Simulation summary

| formula | symmetry | method | remark | formation energy [eV/atom] |
|---|---|---|---|---|
| TiSnS4 | Imma | DFT-r2SCAN | doubtful: it includes the strain energy of another functional's geometry | -0.93 |
| In3GaSe6 | R3 | DFT-PBE | - | -0.44 |
| Na3ScAs2 | Cmmm | DFT-PBEsol | - | -0.42 |
| AgCuPdAl | F-43m | LAK | - | -0.23 |